Within r2SCAN+rVV10//rev-vdW-DF2, transfer of a CH3CH(CH2)CH3 ligand from adsorbed Al(CH3CH(CH2)CH3)2(Cp) to the Al-terminated Ni2Al3(10-11) surface, leaving Al(CH3CH(CH2)CH3)(Cp)* (remark: the same calculation in rev-vdW-DF2 missed its lab check) is found to have an energy of the transition state relative to the gas-phase reactant of -1.79 eV.

Zn_4 on clean GaAs(110) (lowest flat-lying form) was studied in r2SCAN+rVV10 (remark: the flat form isn't level), where its shortest Zn-Zn distance within the cluster equals 2.50 Å, its shortest distance to a surface Ga atom equals 2.46 Å, its net Bader charge on the cluster equals 0.68 e, its net Hirshfeld spin moment on the cluster equals 0.0 μB and its adhesion energy against the free cluster frozen in this shape (positive if bound) equals 3.91 eV.

Within LAK + Landauer transport, Ni at the (11-21)[1-100] symmetric tilt boundary in hexagonal close-packed Ru (substituting for Ru, 4.77 solute atoms per nm²) (remark: the same calculation in r2SCAN missed its lab check on pure metals' clean boundaries; may not be converged) is found to have a specific resistance added to the clean boundary's of 0.036 fΩ m², a specific resistance of 0.434 fΩ m², a mean electron reflection probability of 40.6 % and a Landauer conductance per area of 0.9347 ×10¹⁵ S/m².

Within DFT-r2SCAN, an Ir-for-C substitution in titanium carbide (TiC) [Fm-3m, no. 225] is found to have a Bader charge of Ir of -1.04 e, a magnetic moment of Ir of 0 μB, a relaxation volume of 16.5 Å³, a shortest Ir-Ti distance of 2.24 Å and a shortest Ir-C distance of 2.40 Å.

An O atom (bonded to 1 In, 1 Ga and 1 Zn; 3.77 Å from the defect) at an O vacancy with one H 3.6 Å away (charge -1; as H on metal; the missing O was bonded to 1 Ga and 3 Zn; the metals nearest to the vacant site are Zn at 1.2 Å, Ga at 1.6 Å, Zn at 2.4 Å, Ga at 3.0 Å and Ga at 3.5 Å) in amorphous In-Ga-Zn oxide (In:Ga:Zn = 1:3:2) was studied in DFT-r2SCAN (remark: such values missed their lab check; a learned potential made the glass; metals trap two of the electrons, and in HSE06 such forms are almost never as stable as charge +1), where its quadrupole coupling C_Q of ¹⁷O equals 4.33 MHz and its field-gradient asymmetry η equals 0.26.

Within DFT-HSE06, Cd on Ga's site next to Mg on Ga's site in wurtzite GaN [P63mc] (net spin 1 μB at charge -1 and 0 μB at charge -2) (remark: the pair isn't bound at some charges; from an extrapolated curve; such barriers missed their lab check, and real ones can be far lower) is found to have a classical capture barrier from the configuration-coordinate curves (hole capture at charge -2) of 0.39 eV.

Within rev-vdW-DF2, the band of the rock of BH2 bonded to Ge (mixed with the bend of SiH bonded to Ge and two Si; one mode per cell) at the reacting site after the step BH3(g) → BH2* + H* (at two bonded surface atoms (bare Ge and bare Ge)) on Si(110) with adsorbed H covering the rest of the surface (1.3 nm² cell) (remark: not checked against measurements; the product may have lower forms) is found to have an infrared intensity (per cell, field normal to the surface) of 0.0 km/mol.

Within BEEF-vdW on rescaled rev-vdW-DF2 geometries, atomic N on the Al-terminated γ-TiAl(110) surface (indices of the four-atom cell, 1.5 N atoms/nm², most stable site) (remark: the same calculation in rev-vdW-DF2 missed its lab check on pure metals) is found to have an adsorption energy (N taken from gaseous NH3 minus 3/2 H2, negative if exothermic) of -1.03 eV.

Within HSE06 on r2SCAN geometries, a Ga atom (bonded to 4 O; to 5 O without the defect; 2.82 Å from the defect) at interstitial H (charge -1; as H on metal; nearest metals Ga at 1.6 Å, In at 2.1 Å, Ga at 2.8 Å, Ga at 2.8 Å and Ga at 2.8 Å) in amorphous In-Ga oxide (In:Ga = 1:2) (remark: such values missed their lab check; a learned potential made the glass; usually not the lowest form at this charge) is found to have a quadrupole coupling C_Q of ⁷¹Ga of 20.1 MHz.

Within DFT-r2SCAN, Al on Ni's site in Ni3Si [Pm-3m] (rich limits set by the pure elements or spontaneous vacancies, ignoring other compounds) (remark: not checked against measurements) is found to have a solution energy (Ni-rich, Al from bulk Al) of -0.49 eV and a solution energy (Si-rich, Al from bulk Al) of -1.07 eV.

Within DFT-r2SCAN, a Sc-for-Hf substitution next to an Y-for-Hf substitution in m-HfO2 (charge 0) is found to have a Bader charge of O (one atom 1.4 Å from the defect's centre) of -1.37 e, a Bader charge of O (one atom 1.5 Å from the defect's centre) of -1.36 e, a Bader charge of O (one atom 2.3 Å from the defect's centre) of -0.71 e, a Bader charge of O (one atom 2.8 Å from the defect's centre) of -0.74 e, a Bader charge of O (one atom 2.9 Å from the defect's centre) of -1.36 e and a Bader charge of O (mean over 3 atoms 3.0 Å from the defect's centre) of -1.34 e.

Within HSE06+D3(BJ)//r2SCAN+rVV10, Ag_6/TiO2(110) (rutile, clean surface) (unreacted with the surface) (remark: the same calculation in r2SCAN+rVV10 missed its lab check; the program warned about an electronic state; depends on the slab's thickness) is found to have an energy of the heaped or upright form less the flat-lying form of -0.32 eV.

Within ωB97M-V/SMD//B3LYP-D4, the aqueous GaCl2(H2O)-OGa(OH)2(H2O) + HF2⁻ reaction (Ga–O cleavage, Ga2O3 cluster model) (3 further explicit waters, etchant at 1 mol/L, a path on which the metal first binds the new group) (remark: this method missed its lab check; includes the metal's uptake of water; the metal may hold too few waters; forms with a further bridge, which can be much lower, were left out) is found to have an electronic energy of the reactant complex relative to the separated reactants of -87.7 kJ/mol, an electronic energy of the first transition state relative to the separated reactants (Ga-F forms) of -84.5 kJ/mol, an electronic energy of the first intermediate relative to the separated reactants (with the bond whole and a new group other than water on the metal) of -120.3 kJ/mol, an electronic energy of the second transition state relative to the separated reactants (Ga-F forms and H transfer) of -86.0 kJ/mol, an electronic energy of the second intermediate relative to the separated reactants (with the bond whole and a new group other than water on the metal) of -127.8 kJ/mol and an electronic energy of the third transition state relative to the separated reactants (Ga-O breaks) of -103.9 kJ/mol.

Within RPBE, chlorine impurity diffusion along the Σ7 [-111](321) STGB of FCC rhodium (remark: the same calculation in r2SCAN missed its lab check) is found to have a segregation energy from its most stable site in bulk Rh (negative if bound) of -1.45 eV.

a single interstitial Co atom in a-Na2Si2O5 (charge +3, Fermi level at mid-gap, mean over cells' lowest sites) was studied in PBEsol on r2SCAN geometries (remark: not checked against measurements; a learned potential made the glass), where its solution energy (against bulk Co) equals 4.55 eV and its solution energy (against a free Co atom) equals -1.27 eV.

the reaction Co(iPr-dad)2* → Co(iPr-dad)* + iPr-dad* on Co/Si-terminated CoSi(100) precovered with 0.6 iPr-dad per nm² (1.56 nm² cell, iPr-dad: 1,4-diisopropyl-1,4-diazabutadiene) was studied in rev-vdW-DF2 (remark: this method missed its lab check on clean surfaces' barriers; close to its periodic image, so may depend on the cell's size; a lower path may have been missed; any barrier to entering the layer is left out; only an estimate, as no saddle converged), where its energy of the transition state relative to the gas-phase reactant equals -0.03 eV.

Antisite Si on the C sublattice next to H in an interstitial position in 4H-SiC (on the quasi-cubic site of C, net spin 0 μB at charge +1 and 1 μB at charge 0, in a metastable form at charge 0) was studied in HISS (remark: one charge is never the lowest (negative U); such barriers missed their lab check, and real ones can be far lower), where its Marcus capture barrier (electron capture at charge +1) equals 0.03 eV, its classical capture barrier from the configuration-coordinate curves (hole capture at charge 0) equals 1.57 eV and its Marcus capture barrier (hole capture at charge 0) equals 0.95 eV.

Within r2SCAN ΔSCF, a Ga atom (neighbours O at 1.83, 1.88 and 1.89 Å; H at 1.64 Å; nearest metal In at 3.08 Å; 1.64 Å from the defect) at an O vacancy holding two H (charge +2; as one H on metal and a hydroxyl; the missing O was bonded to 2 In and 2 Ga; nearest metals Ga at 1.7 Å, In at 2.3 Å, In at 2.4 Å, Ga at 2.6 Å and In at 3.5 Å) in a-InGaZnO (In:Ga:Zn = 3:2:1) (remark: not checked against measurements; a learned potential made the glass; without the cell's charged background, about 0.2 eV higher per unit of positive charge) is found to have a core-level Ga 2p binding-energy shift (relative to its element's mean in the defect-free film) of 0.29 eV.

Within r2SCAN+rVV10//rev-vdW-DF2, the reaction Sc(Me-amd)3* → Sc(Me-amd)2* + Me-amd* on Al/Sc-terminated Al3Sc(111) precovered with 3.4 C2H5 per nm² (2.03 nm² cell, Me-amd: N,N'-dimethylacetamidinate) (remark: the same calculation in rev-vdW-DF2 missed its lab check on clean surfaces' barriers; the saddle has no imaginary mode on a rigid slab) is found to have an activation barrier from the adsorbed reactant of 0.51 eV, an energy of the transition state relative to the gas-phase reactant of -0.93 eV and an energy of the transition state less that on the clean surface, both relative to the gas of 1.59 eV.

the reaction WOF4* → WOF3* + F* on Si-terminated tetragonal WSi2(112) precovered with 14.5 F per nm² (1.24 nm² cell) was studied in optB88-vdW//rev-vdW-DF2 (remark: the same calculation in rev-vdW-DF2 missed its lab check on clean surfaces' barriers; the layer has a lower arrangement that the search missed; the surface itself rearranges; the layer rearranges into a higher form than its reference, and a lower one may exist; may include a further rebuilding of the surface), where its energy of the transition state relative to the gas-phase reactant equals 1.32 eV.

Within r2SCAN+rVV10, a single adatom of Mg at a step of type A (square microfacet) on Al(111) is found to have an energy at the step's foot relative to the terrace of -0.785 eV.

Within rev-vdW-DF2, an ordered monolayer of the amine C6H7N (R-NH2 → RNH2*, R = phenyl) on pristine (110) facet of Cu (3.72 molecules per nm², 1 per cell) (remark: this kind of calculation missed its lab check; such tilts were far too large) is found to have a tilt of the tails from the surface normal of 43 degrees.

Within DFT-PBEsol, the band of the bend of CH bonded to two C and Ru (mixed with the C-C stretch of CH bonded to two C and Ru; the highest in wavenumber of 5 such; 2 modes per cell) at the reacting site before the step O-Ru(C5H5)* + HCOOH → O-Ru(O2CH)* + CpH (earlier: RuCp2 binds at O-H and loses Cp as CpH) on (101)-oriented alpha-cristobalite SiO2 with 4.9 Q3 Si-OH surface sites per nm² (1.6 nm² cell) (remark: not checked against measurements; rough, from few k-points) is found to have an infrared intensity (per cell, summed over both in-plane directions) of 2.9 km/mol.

Ga on Al's site next to Zr on Al's site in wurtzite AlN [P63mc] (charge 0, spin 1/2, about Cs symmetry, nucleus: Al with 4 N at 1.85 to 1.90 Å, 3.21 Å from the atom with the most spin, mean of 2 alike) was studied in DD-PBE0 on HSE06 geometries (remark: the isotropic part lacks core polarization), where its isotropic ²⁷Al hyperfine coupling a equals 19.1 MHz and its axial ²⁷Al hyperfine coupling b (A∥ = a + 2b) equals 1.38 MHz.

the gas-phase reaction Ti(N(CH3)2)4 + SiH3NHSiH3 → Ti(N(SiH3)2)(N(CH3)2)3 + HN(CH3)2 (second reactant: a molecular model of an imide bridge; surface modeled: silicon nitride) was studied in ωB97X-D3(BJ), where its Ti-N distance (new bond in the first product) equals 1.93 Å, its Ti-N Mayer bond order (new bond in the first product) equals 0.86, its Hirshfeld charge on the Ti in the first product equals 0.52 e, its H-N distance (new bond in the second product) equals 1.01 Å and its H-N Mayer bond order (new bond in the second product) equals 0.98.

Within HSE06 on r2SCAN geometries, a Ga atom (bonded to 4 O at 1.80 to 1.88 Å) in amorphous indium gallium oxide with an atomic In:Ga ratio of 1:1 (defect-free, quenched sample 5) (remark: such values missed their lab check; a learned potential made the glass) is found to have a quadrupole coupling C_Q of ⁷¹Ga of 13.4 MHz.

Within DFT-r2SCAN, a free-standing 0.73 nm thick (100) film of intermetallic PtAl [P2_13, no. 198] (6 atomic layers, both faces Al/Pt-terminated and cut 0.92 Å above the next Al/Pt layer, with 4.2 N atoms/nm² adsorbed in an ordered layer on the top face, 300 K, current along the less conductive in-plane <100> axis, by projection on atomic spheres) (remark: the adsorbed layer is unstable against desorbing as molecules) is found to have a share of the ballistic conductance (on the adsorbed N) of 6.1 %, a share of the ballistic conductance (layer 1 from the top, Al/Pt) of 15.3 %, a share of the ballistic conductance (layer 2 from the top, Al/Pt) of 15.1 %, a share of the ballistic conductance (layer 3 from the top, Al/Pt) of 14.6 %, a share of the ballistic conductance (layer 4 from the top, Al/Pt) of 14.5 % and a share of the ballistic conductance (layer 5 from the top, Al/Pt) of 15.9 %.

Within LAK on r2SCAN geometries, an H atom (neighbours Ga at 1.61 Å (which has 3 O), Ga at 2.03 Å (4 O); nearest O at 2.61 and 2.63 Å) at an O vacancy holding one H (charge 0; as H on metal; the missing O was bonded to 3 Ga; nearest metals Ga at 2.0 Å, Ga at 2.0 Å, Ga at 2.1 Å, Ga at 3.2 Å and Ga at 3.4 Å) in amorphous gallium zinc oxide with an atomic Ga:Zn ratio of 5:1 (remark: a learned potential made the glass; it may ionize in a larger cell; this form is never the stable one in HSE06) is found to have a net s spin on the atom (in its PAW sphere) of 0.006 electrons.

A Zn atom (neighbours O at 1.98, 2.01, 2.06, 2.08 and 2.16 Å; nearest metal Zn at 2.99 Å) in a-InGaZnO (In:Ga:Zn = 1:2:1) (defect-free, quenched sample 5) was studied in r2SCAN ΔSCF (remark: not checked against measurements; a learned potential made the glass), where its core-level Zn 2p binding-energy shift (relative to its element's mean in the defect-free film) equals -0.43 eV.

Within DFT-r2SCAN, substitutional zinc (Zn_Si) near the interface in an amorphous SiO2-on-InGaZnO4 stack, both layers amorphous (0.8 Å into the amorphous SiO2 from interface 2, at a site bonded to 4 O) (remark: one site in one model; includes a wider rearrangement of the stack; involves a charge at which the stack's own anions bond to each other; not converged with the cell's size; the same calculation in HSE06 missed its lab check) is found to have an effective correlation energy U (charge -1) of 0.29 eV.

Within r2SCAN+rVV10, an N atom (bonded to 2 C and Zr; one of 2 alike) of intact adsorbed Zr(NMe2)4 on clean Ge(100)-p(2×2) with buckled dimers (coverage 0.78 per nm²) is found to have a bond length N-C of 1.45 Å, a bond length N-Zr of 2.05 Å and a height above the adsorbate-free surface's top heavy atom of 3.4 Å.

Within PBEsol on r2SCAN+rVV10 geometries, a free-standing (0001) film of 7 cation layers cut from wurtzite (P63mc) ZnO (2×2 cell, with 2 × (OH⁻ added on the positive face and H⁺ added on the negative face), doped with 1 Be for Zn per 36 Å² cell, dopants in the outermost cation layer at the polarization's positive face) (remark: the same calculation in r2SCAN+rVV10 missed its lab check) is found to have a segregation energy from the film's middle (negative if favorable) of -0.161 eV per Be.